Within r2SCAN + spin-orbit coupling, electrons in Sr2LaTa3O11 [Immm] is found to have a 600 K Seebeck coefficient when doped to 1e+18 carriers per cubic centimeter of -700 uV/K, a 600 K Seebeck coefficient when doped to 1e+19 carriers per cubic centimeter of -502 uV/K, a 600 K Seebeck coefficient when doped to 1e+20 carriers per cubic centimeter of -307 uV/K and a 600 K Seebeck coefficient when doped to 1e+21 carriers per cubic centimeter of -129 uV/K.
Electrons in ScPS₄ [P-1] was studied in r2SCAN + spin-orbit coupling, where its 600 K Seebeck coefficient when doped to 1e+18 carriers per cubic centimeter equals -662 uV/K, its 600 K Seebeck coefficient when doped to 1e+19 carriers per cubic centimeter equals -464 uV/K, its 600 K Seebeck coefficient when doped to 1e+20 carriers per cubic centimeter equals -268 uV/K and its 600 K Seebeck coefficient when doped to 1e+21 carriers per cubic centimeter equals -90 uV/K.
Within r2SCAN + spin-orbit coupling, holes in Rb2GeSe3 [C2/m] is found to have a 600 K Seebeck coefficient when doped to 1e+18 carriers per cubic centimeter of 738 uV/K, a 600 K Seebeck coefficient when doped to 1e+19 carriers per cubic centimeter of 540 uV/K, a 600 K Seebeck coefficient when doped to 1e+20 carriers per cubic centimeter of 343 uV/K and a 600 K Seebeck coefficient when doped to 1e+21 carriers per cubic centimeter of 155 uV/K.
Holes in Ag₂VO₆P [C2/m] was studied in HSE06 + spin-orbit coupling (remark: The holes are so heavy that they may hop rather than move in bands, which the calculation assumes), where its 600 K Seebeck coefficient when doped to 1e+18 carriers per cubic centimeter equals 785 uV/K, its 600 K Seebeck coefficient when doped to 1e+19 carriers per cubic centimeter equals 586 uV/K, its 600 K Seebeck coefficient when doped to 1e+20 carriers per cubic centimeter equals 388 uV/K and its 600 K Seebeck coefficient when doped to 1e+21 carriers per cubic centimeter equals 192 uV/K.
Within r2SCAN + spin-orbit coupling, holes in Sc₃YS₆ [P2₁/m] (remark: The undoped crystal's own electrons and holes change the coefficient by 10 μV/K or more up to 10¹⁸ per cm³ at 900 K, and the second set's often at heavier doping and lower temperature too. Those values hang on the gap, and on giving electrons and holes the same relaxation time. r2SCAN usually makes a gap too narrow. HSE06 gives these bands a gap of 1.55 eV) is found to have a 600 K Seebeck coefficient when doped to 1e+18 carriers per cubic centimeter of 557 uV/K, a 600 K Seebeck coefficient when doped to 1e+19 carriers per cubic centimeter of 360 uV/K, a 600 K Seebeck coefficient when doped to 1e+20 carriers per cubic centimeter of 172 uV/K and a 600 K Seebeck coefficient when doped to 1e+21 carriers per cubic centimeter of 32 uV/K.
Holes in LiNaSe [Pnma] was studied in HSE06 + spin-orbit coupling, where its 600 K Seebeck coefficient when doped to 1e+18 carriers per cubic centimeter equals 658 uV/K, its 600 K Seebeck coefficient when doped to 1e+19 carriers per cubic centimeter equals 460 uV/K, its 600 K Seebeck coefficient when doped to 1e+20 carriers per cubic centimeter equals 270 uV/K and its 600 K Seebeck coefficient when doped to 1e+21 carriers per cubic centimeter equals 110 uV/K.
Electrons in Na₄OI₂ [I4/mmm] was studied in r2SCAN + spin-orbit coupling, where its 600 K Seebeck coefficient when doped to 1e+18 carriers per cubic centimeter equals -428 uV/K, its 600 K Seebeck coefficient when doped to 1e+19 carriers per cubic centimeter equals -235 uV/K and its 600 K Seebeck coefficient when doped to 1e+20 carriers per cubic centimeter equals -83 uV/K.
Holes in fergusonite NbTmO₄ was studied in DFT-HSE06, where its 600 K Seebeck coefficient when doped to 1e+18 carriers per cubic centimeter equals 739 uV/K, its 600 K Seebeck coefficient when doped to 1e+19 carriers per cubic centimeter equals 541 uV/K, its 600 K Seebeck coefficient when doped to 1e+20 carriers per cubic centimeter equals 346 uV/K and its 600 K Seebeck coefficient when doped to 1e+21 carriers per cubic centimeter equals 173 uV/K.
Within HSE06 + spin-orbit coupling, electrons in KHgAs [P63/mmc] is found to have a 600 K Seebeck coefficient when doped to 1e+18 carriers per cubic centimeter of -123 uV/K, a 600 K Seebeck coefficient when doped to 1e+19 carriers per cubic centimeter of -168 uV/K and a 600 K Seebeck coefficient when doped to 1e+20 carriers per cubic centimeter of -82 uV/K.
Within r2SCAN + spin-orbit coupling, electrons in CaRh2O4 [Fd-3m] is found to have a 600 K Seebeck coefficient when doped to 1e+18 carriers per cubic centimeter of -745 uV/K, a 600 K Seebeck coefficient when doped to 1e+19 carriers per cubic centimeter of -546 uV/K, a 600 K Seebeck coefficient when doped to 1e+20 carriers per cubic centimeter of -350 uV/K and a 600 K Seebeck coefficient when doped to 1e+21 carriers per cubic centimeter of -164 uV/K.
Within HSE06 + spin-orbit coupling, electrons in ordered CaSe₀.₇₅S₀.₂₅ [P4/mmm] is found to have a 600 K Seebeck coefficient when doped to 1e+18 carriers per cubic centimeter of -579 uV/K, a 600 K Seebeck coefficient when doped to 1e+19 carriers per cubic centimeter of -382 uV/K, a 600 K Seebeck coefficient when doped to 1e+20 carriers per cubic centimeter of -193 uV/K and a 600 K Seebeck coefficient when doped to 1e+21 carriers per cubic centimeter of -60 uV/K.
Electrons in Bi₂TmO₄Br [P4/mmm] was studied in DFT-HSE06, where its 600 K Seebeck coefficient when doped to 1e+18 carriers per cubic centimeter equals -417 uV/K, its 600 K Seebeck coefficient when doped to 1e+19 carriers per cubic centimeter equals -226 uV/K and its 600 K Seebeck coefficient when doped to 1e+20 carriers per cubic centimeter equals -78 uV/K.
Within HSE06 + spin-orbit coupling, electrons in Bi₂Te₃ [P-3m1] is found to have a 600 K Seebeck coefficient when doped to 1e+18 carriers per cubic centimeter of -60 uV/K, a 600 K Seebeck coefficient when doped to 1e+19 carriers per cubic centimeter of -107 uV/K and a 600 K Seebeck coefficient when doped to 1e+20 carriers per cubic centimeter of -64 uV/K.
Within HSE06 + spin-orbit coupling, electrons in ZnAlSbTe [R3m] is found to have a 600 K Seebeck coefficient when doped to 1e+18 carriers per cubic centimeter of -553 uV/K, a 600 K Seebeck coefficient when doped to 1e+19 carriers per cubic centimeter of -368 uV/K, a 600 K Seebeck coefficient when doped to 1e+20 carriers per cubic centimeter of -219 uV/K and a 600 K Seebeck coefficient when doped to 1e+21 carriers per cubic centimeter of -101 uV/K.
Holes in HfBa₂O₄ [I4/mmm] was studied in r2SCAN + spin-orbit coupling, where its 600 K Seebeck coefficient when doped to 1e+18 carriers per cubic centimeter equals 776 uV/K, its 600 K Seebeck coefficient when doped to 1e+19 carriers per cubic centimeter equals 577 uV/K, its 600 K Seebeck coefficient when doped to 1e+20 carriers per cubic centimeter equals 380 uV/K and its 600 K Seebeck coefficient when doped to 1e+21 carriers per cubic centimeter equals 188 uV/K.
Electrons in CsICl₂ [R-3m] was studied in HSE06 + spin-orbit coupling, where its 600 K Seebeck coefficient when doped to 1e+18 carriers per cubic centimeter equals -748 uV/K, its 600 K Seebeck coefficient when doped to 1e+19 carriers per cubic centimeter equals -550 uV/K, its 600 K Seebeck coefficient when doped to 1e+20 carriers per cubic centimeter equals -355 uV/K and its 600 K Seebeck coefficient when doped to 1e+21 carriers per cubic centimeter equals -176 uV/K.
Within r2SCAN + spin-orbit coupling, holes in Cd₃O₂S [Cc] (remark: The undoped crystal's own electrons and holes change the coefficient by 10 μV/K or more up to 10¹⁹ per cm³ at 600 K and up to 10²⁰ at 900 K, and the second set's often at heavier doping and lower temperature too. Those values, of which some even have their sign reversed, hang on the gap, and on giving electrons and holes the same relaxation time. r2SCAN usually makes a gap too narrow. HSE06 gives these bands a gap of 1.14 eV) is found to have a 600 K Seebeck coefficient when doped to 1e+18 carriers per cubic centimeter of -24 uV/K, a 600 K Seebeck coefficient when doped to 1e+19 carriers per cubic centimeter of 475 uV/K, a 600 K Seebeck coefficient when doped to 1e+20 carriers per cubic centimeter of 309 uV/K and a 600 K Seebeck coefficient when doped to 1e+21 carriers per cubic centimeter of 154 uV/K.
Within r2SCAN + spin-orbit coupling, holes in SrErCuS3 [Cmcm] is found to have a 600 K Seebeck coefficient when doped to 1e+18 carriers per cubic centimeter of 666 uV/K, a 600 K Seebeck coefficient when doped to 1e+19 carriers per cubic centimeter of 469 uV/K, a 600 K Seebeck coefficient when doped to 1e+20 carriers per cubic centimeter of 279 uV/K and a 600 K Seebeck coefficient when doped to 1e+21 carriers per cubic centimeter of 121 uV/K.
Electrons in y-Y₂Si₂O₇ was studied in HSE06 + spin-orbit coupling, where its 600 K Seebeck coefficient when doped to 1e+18 carriers per cubic centimeter equals -523 uV/K, its 600 K Seebeck coefficient when doped to 1e+19 carriers per cubic centimeter equals -326 uV/K, its 600 K Seebeck coefficient when doped to 1e+20 carriers per cubic centimeter equals -147 uV/K and its 600 K Seebeck coefficient when doped to 1e+21 carriers per cubic centimeter equals -47 uV/K.
Within HSE06 + spin-orbit coupling, electrons in Bi₂Pd₄Zr₃Sb₂ [I-42m] is found to have a 600 K Seebeck coefficient when doped to 1e+18 carriers per cubic centimeter of -454 uV/K, a 600 K Seebeck coefficient when doped to 1e+19 carriers per cubic centimeter of -289 uV/K, a 600 K Seebeck coefficient when doped to 1e+20 carriers per cubic centimeter of -162 uV/K and a 600 K Seebeck coefficient when doped to 1e+21 carriers per cubic centimeter of -95 uV/K.
Electrons in Bi₂BaF₁₂ [P-1] was studied in r2SCAN + spin-orbit coupling, where its 600 K Seebeck coefficient when doped to 1e+18 carriers per cubic centimeter equals -580 uV/K, its 600 K Seebeck coefficient when doped to 1e+19 carriers per cubic centimeter equals -383 uV/K, its 600 K Seebeck coefficient when doped to 1e+20 carriers per cubic centimeter equals -194 uV/K and its 600 K Seebeck coefficient when doped to 1e+21 carriers per cubic centimeter equals -50 uV/K.
Within r2SCAN + spin-orbit coupling, holes in TmO₂H₂Cl [P2₁/m] is found to have a 600 K Seebeck coefficient when doped to 1e+18 carriers per cubic centimeter of 682 uV/K, a 600 K Seebeck coefficient when doped to 1e+19 carriers per cubic centimeter of 484 uV/K, a 600 K Seebeck coefficient when doped to 1e+20 carriers per cubic centimeter of 291 uV/K and a 600 K Seebeck coefficient when doped to 1e+21 carriers per cubic centimeter of 127 uV/K.
Holes in InTe2Se [P21/m] was studied in r2SCAN + spin-orbit coupling (remark: The undoped crystal's own electrons and holes change the coefficient by 10 μV/K or more up to 10²¹ per cm³ at 300 K, up to 10²¹ at 600 K and up to 10²¹ at 900 K, and the second set's often at heavier doping and lower temperature too. Those values, of which some even have their sign reversed, hang on the overlap, and on giving electrons and holes the same relaxation time. r2SCAN can close a real gap), where its 600 K Seebeck coefficient when doped to 1e+18 carriers per cubic centimeter equals 0 uV/K, its 600 K Seebeck coefficient when doped to 1e+19 carriers per cubic centimeter equals 0 uV/K, its 600 K Seebeck coefficient when doped to 1e+20 carriers per cubic centimeter equals -1 uV/K and its 600 K Seebeck coefficient when doped to 1e+21 carriers per cubic centimeter equals -3 uV/K.
Holes in BiPO4 [P21/m] was studied in HSE06 + spin-orbit coupling, where its 600 K Seebeck coefficient when doped to 1e+18 carriers per cubic centimeter equals 652 uV/K, its 600 K Seebeck coefficient when doped to 1e+19 carriers per cubic centimeter equals 455 uV/K, its 600 K Seebeck coefficient when doped to 1e+20 carriers per cubic centimeter equals 263 uV/K and its 600 K Seebeck coefficient when doped to 1e+21 carriers per cubic centimeter equals 117 uV/K.
Within r2SCAN + spin-orbit coupling, electrons in Au₅Rb₇O₂ [Immm] (remark: The undoped crystal's own electrons and holes change the coefficient by 10 μV/K or more up to 10¹⁸ per cm³ at 900 K, and the second set's often at heavier doping and lower temperature too. Those values hang on the gap, and on giving electrons and holes the same relaxation time. r2SCAN usually makes a gap too narrow) is found to have a 600 K Seebeck coefficient when doped to 1e+18 carriers per cubic centimeter of -481 uV/K, a 600 K Seebeck coefficient when doped to 1e+19 carriers per cubic centimeter of -290 uV/K, a 600 K Seebeck coefficient when doped to 1e+20 carriers per cubic centimeter of -133 uV/K and a 600 K Seebeck coefficient when doped to 1e+21 carriers per cubic centimeter of -46 uV/K.
Within r2SCAN + spin-orbit coupling, holes in Ag2AuAsS4 [I-4] (remark: The undoped crystal's own electrons and holes change the coefficient by 10 μV/K or more up to 10¹⁸ per cm³ at 300 K, up to 10¹⁹ at 600 K and up to 10²⁰ at 900 K, and the second set's often at heavier doping and lower temperature too. Those values, of which some even have their sign reversed, hang on the gap, and on giving electrons and holes the same relaxation time. r2SCAN usually makes a gap too narrow. HSE06 gives these bands a gap of 0.83 eV) is found to have a 600 K Seebeck coefficient when doped to 1e+18 carriers per cubic centimeter of -100 uV/K, a 600 K Seebeck coefficient when doped to 1e+19 carriers per cubic centimeter of 173 uV/K, a 600 K Seebeck coefficient when doped to 1e+20 carriers per cubic centimeter of 341 uV/K and a 600 K Seebeck coefficient when doped to 1e+21 carriers per cubic centimeter of 170 uV/K.
Within r2SCAN + spin-orbit coupling, electrons in GaH₂P₃O₁₀·2H₂O [P2/c] is found to have a 600 K Seebeck coefficient when doped to 1e+18 carriers per cubic centimeter of -497 uV/K, a 600 K Seebeck coefficient when doped to 1e+19 carriers per cubic centimeter of -301 uV/K and a 600 K Seebeck coefficient when doped to 1e+20 carriers per cubic centimeter of -128 uV/K.
Electrons in body-centered cubic Ag₃PO₄ was studied in HSE06 + spin-orbit coupling, where its 600 K Seebeck coefficient when doped to 1e+18 carriers per cubic centimeter equals -472 uV/K, its 600 K Seebeck coefficient when doped to 1e+19 carriers per cubic centimeter equals -277 uV/K and its 600 K Seebeck coefficient when doped to 1e+20 carriers per cubic centimeter equals -109 uV/K.
Electrons in monoclinic SiP2O7 [P21/c] was studied in r2SCAN + spin-orbit coupling, where its 600 K Seebeck coefficient when doped to 1e+18 carriers per cubic centimeter equals -503 uV/K, its 600 K Seebeck coefficient when doped to 1e+19 carriers per cubic centimeter equals -308 uV/K and its 600 K Seebeck coefficient when doped to 1e+20 carriers per cubic centimeter equals -132 uV/K.
Within r2SCAN + spin-orbit coupling, holes in Ba₃RhC₃N₃ [P6₃/m] (remark: The undoped crystal's own electrons and holes change the coefficient by 10 μV/K or more up to 10¹⁹ per cm³ at 600 K and up to 10²⁰ at 900 K, and the second set's often at heavier doping and lower temperature too. Those values, of which some even have their sign reversed, hang on the gap, and on giving electrons and holes the same relaxation time. r2SCAN usually makes a gap too narrow. HSE06 gives these bands a gap of 0.97 eV) is found to have a 600 K Seebeck coefficient when doped to 1e+18 carriers per cubic centimeter of 132 uV/K, a 600 K Seebeck coefficient when doped to 1e+19 carriers per cubic centimeter of 509 uV/K, a 600 K Seebeck coefficient when doped to 1e+20 carriers per cubic centimeter of 331 uV/K and a 600 K Seebeck coefficient when doped to 1e+21 carriers per cubic centimeter of 129 uV/K.
Electrons in Bi₂HoO₄Br [P4/mmm] was studied in DFT-HSE06, where its 600 K Seebeck coefficient when doped to 1e+18 carriers per cubic centimeter equals -418 uV/K, its 600 K Seebeck coefficient when doped to 1e+19 carriers per cubic centimeter equals -227 uV/K and its 600 K Seebeck coefficient when doped to 1e+20 carriers per cubic centimeter equals -78 uV/K.
Within HSE06 + spin-orbit coupling, holes in AgLaBaTeS₂ [Cmcm] is found to have a 600 K Seebeck coefficient when doped to 1e+18 carriers per cubic centimeter of 598 uV/K, a 600 K Seebeck coefficient when doped to 1e+19 carriers per cubic centimeter of 400 uV/K, a 600 K Seebeck coefficient when doped to 1e+20 carriers per cubic centimeter of 204 uV/K and a 600 K Seebeck coefficient when doped to 1e+21 carriers per cubic centimeter of 48 uV/K.